First-principles data

- KBiSSe in P2/m, #10: RPA@r2SCAN energy difference ΔE with respect to the R3m arrangement having 33% dissimilar-atom pairs 16.25 meV atom⁻¹